Calculated properties

We ran GGA-PBEsol on a (001)-oriented AlAg2SrSe4 surface (#23) (film thickness 3.9 Å) and found that its work function φ is 5.51 eV.